| Formula | Space group | Functional | Result |
|---|---|---|---|
| RbIrSe2 | P-3m1 | r2SCAN+rVV10 | shortest Ir–Se bond length 2.53 Å; shortest Rb–Se bond length 3.37 Å |
| CoNiRhIr | R3m | r2SCAN | computed fundamental gap including spin–orbit effects 0.00 eV |
| Ti8Bi2Sb | C2/m | r2SCAN | number of 3d electrons per titanium atom in filled states 3.0; centroid of the occupied Ti 3d PDOS (EF = 0) -1.41 eV; number of 6s electrons per bismuth atom in filled states 1.6; centroid of the occupied Bi 6s PDOS (EF = 0) -12.13 eV; number of 6p electrons per bismuth atom in filled states 3.8; centroid of the occupied Bi 6p PDOS (EF = 0) -3.94 eV |
| Rb5Co2O4 | P-1 | r2SCAN | bulk modulus 28 GPa |
| Na2Ca2OsO6 | C2/m | r2SCAN | volume 14.0 Å3/atom |
| Y2RuRhGa | Imm2 | r2SCAN | Re(ε) at 633 nm 2.0; imaginary part of the relative permittivity at 633 nm 15 |
| WRh2Pt2 | C2/m | r2SCAN | N(EF) 1.07 per eV per atom |
| Sr2Ir4AlGe3 | P-4m2 | r2SCAN | ρλ product along the least favorable axis 31.6 ×10⁻¹⁶ Ω m² |
| LaHf2CuP4 | Cmcm | r2SCAN | volume 19.6 Å3/atom |
| CeAc(BO3)2 | C2/c | r2SCAN+U | mean Bader atomic volume of cerium 17.5 Å³; mean Bader atomic volume of actinium 21.5 Å³; mean Bader atomic volume of boron 1.6 Å³; mean Bader atomic volume of oxygen 15.3 Å³ |
| Sb4O5Br2 | P21/c | r2SCAN | ΔE_hull 0.0 meV atom⁻¹; crystal binding energy relative to isolated atoms 3.73 eV/atom; ρ_calc 5.18 g/cm³; E_form (SOC) -1.257 eV/atom |
| Tl2PdCl4 | P4/mmm | r2SCAN+rVV10 | bulk modulus 20 GPa |
| Mn2RuIr | P4/mmm | r2SCAN | DOS at EF with SOC 0.72 per eV per atom; SOC-corrected cohesive energy 5.04 eV/atom |
| Cs2TcBr2Cl4 | C2/m | HSE06 | computed minimum vertical gap between the valence and conduction bands 3.15 eV |
| C6H8Li2O10S2 | P-1 | r2SCAN+rVV10 | computed band-gap energy 4.22 eV |
| Ni7Pt3 | Pmm2 | r2SCAN | magnetic polarization J 0.63 T; spin polarization at the Fermi level -66 % |